Computed values

According to r2SCAN, Co3Ga2 (space group I4/mmm) has a theoretical density of 9.00 g/cm³, an E_compound − E_competing phases of 40 meV per atom, a cohesive energy (E_coh) of 4.08 eV per atom and an electronic density of states at the Fermi level N(EF) of 0.59 per eV per atom.
According to r2SCAN, Ba2GeSiP4 (space group Fddd) has a theoretical density of 4.00 g/cm³ and a cohesive energy (E_coh) of 3.99 eV per atom.
At the r2SCAN+rVV10 level, SiSe3 (space group Cmce) shows a theoretical density of 3.96 g/cm³, an E_compound − E_competing phases of 18 meV per atom and a cohesive energy (E_coh) of 3.59 eV per atom.
At the r2SCAN level, W2SiO6 (space group R3m) shows a theoretical density of 6.86 g/cm³, an E_compound − E_competing phases of 133 meV per atom and a cohesive energy (E_coh) of 6.46 eV per atom.
According to r2SCAN, Mn4CuAl4Ge (space group P4/m) has a theoretical density of 5.63 g/cm³, an E_compound − E_competing phases of 39 meV per atom, a cohesive energy (E_coh) of 3.74 eV per atom and an electronic density of states at the Fermi level N(EF) of 0.28 per eV per atom.
At the r2SCAN level, TiSi3 (space group P21/c) shows a theoretical density of 3.44 g/cm³, a cohesive energy (E_coh) of 4.97 eV per atom and an electronic density of states at the Fermi level N(EF) of 0.264 per eV per atom.
At the r2SCAN level, B2AsP (space group I-42d) shows a theoretical density of 4.19 g/cm³, an E_compound − E_competing phases of 17 meV per atom and a cohesive energy (E_coh) of 4.95 eV per atom.
At the r2SCAN level, SrCr4N4 (space group I4/m) shows a theoretical density of 5.89 g/cm³, an E_compound − E_competing phases of 124 meV per atom, a cohesive energy (E_coh) of 4.60 eV per atom and an electronic density of states at the Fermi level N(EF) of 0.35 per eV per atom.
According to r2SCAN+rVV10, NbRuSe4 (space group C2/m) has a theoretical density of 6.53 g/cm³ and a cohesive energy (E_coh) of 4.80 eV per atom.
At the r2SCAN+U level, NbV2O6 (space group P21) shows a theoretical density of 5.06 g/cm³ and an E_compound − E_competing phases of 7 meV per atom.
At the r2SCAN+rVV10 level, Y2Ni2S5 (space group R3) shows a theoretical density of 4.11 g/cm³, an E_compound − E_competing phases of 61 meV per atom, a cohesive energy (E_coh) of 5.28 eV per atom and an electronic density of states at the Fermi level N(EF) of 0.10 per eV per atom.
According to r2SCAN+rVV10, TlPb2SbO4 (space group Pmn21) has a theoretical density of 8.70 g/cm³, an E_compound − E_competing phases of 2 meV per atom and a cohesive energy (E_coh) of 4.10 eV per atom.
According to r2SCAN, CrGe2 (space group P4/mmm) has a theoretical density of 6.97 g/cm³, an E_compound − E_competing phases of 101 meV per atom, a cohesive energy (E_coh) of 3.65 eV per atom and an electronic density of states at the Fermi level N(EF) of 0.21 per eV per atom.
At the r2SCAN+U+rVV10 level, Ba4ZnScOsMoO12 (space group P63mc) shows a theoretical density of 6.90 g/cm³ and an E_compound − E_competing phases of 43 meV per atom.
According to r2SCAN, MnCo8Ir3B4 (space group Pm) has a theoretical density of 11.71 g/cm³, a cohesive energy (E_coh) of 5.62 eV per atom and an electronic density of states at the Fermi level N(EF) of 0.668 per eV per atom.
In experiments on NiPdGe (P4/nmm), the density is 9.74 g/cm³ (PbFCl type, X-ray density, X-ray diffraction). At the r2SCAN level, NiPdGe (space group P4/nmm) shows a theoretical density of 9.75 g/cm³, an E_compound − E_competing phases of -45 meV per atom, a cohesive energy (E_coh) of 4.65 eV per atom and an electronic density of states at the Fermi level N(EF) of 0.15 per eV per atom.
According to r2SCAN, Cr3Ni3Pd (space group Cmcm) (no spin) has a theoretical density of 9.14 g/cm³, a cohesive energy (E_coh) of 3.83 eV per atom and an electronic density of states at the Fermi level N(EF) of 1.229 per eV per atom.
At the r2SCAN level, ScNbFe3Ge (space group P63mc) shows a theoretical density of 7.33 g/cm³, an E_compound − E_competing phases of 78 meV per atom, a cohesive energy (E_coh) of 5.01 eV per atom and an electronic density of states at the Fermi level N(EF) of 0.70 per eV per atom.
At the r2SCAN level, Fe6CoRh5 (space group Immm) shows a theoretical density of 9.60 g/cm³, an E_compound − E_competing phases of 11 meV per atom, a cohesive energy (E_coh) of 5.21 eV per atom and an electronic density of states at the Fermi level N(EF) of 0.79 per eV per atom.
At the r2SCAN level, PaMnAl (space group Imma) shows a theoretical density of 9.57 g/cm³, a cohesive energy (E_coh) of 4.62 eV per atom and an electronic density of states at the Fermi level N(EF) of 0.946 per eV per atom.
At the r2SCAN level, LaYRhAl4Si2 (space group I4mm) shows a theoretical density of 4.66 g/cm³, an E_compound − E_competing phases of 30 meV per atom, a cohesive energy (E_coh) of 4.89 eV per atom and an electronic density of states at the Fermi level N(EF) of 0.31 per eV per atom.
When K4Cu4OCl10 (C2/c) is measured, the density is 2.72 g/cm³ (ponomarevite, calculated from X-ray cell). At the r2SCAN+U level, ponomarevite (K4Cu4OCl10) shows a theoretical density of 2.74 g/cm³ and an E_compound − E_competing phases of -12 meV per atom.
At the r2SCAN level, In5C3 (space group C2) shows a theoretical density of 6.13 g/cm³, a cohesive energy (E_coh) of 4.33 eV per atom and an electronic density of states at the Fermi level N(EF) of 0.28 per eV per atom.
According to r2SCAN+rVV10, MgSn3As2Br2 (space group P-3m1) has a theoretical density of 5.47 g/cm³, an E_compound − E_competing phases of 30 meV per atom, a cohesive energy (E_coh) of 3.32 eV per atom and an electronic density of states at the Fermi level N(EF) of 0.19 per eV per atom.